DFT results

r2SCAN gives Bi substituting for Te in PdTe [R3m] (6.67% Bi) a density of states within about 0.4 eV of the Fermi energy of 0.424 states/eV per atom.